First-principles data

Calculations on tetragonal In4TaHf [No. 123] with HSE06 hybrid DFT yield a B0 of 92 GPa.
With M06-SX, we obtain for NaGaAs [C2/m] a calculated minimum direct band gap of 1.192 eV.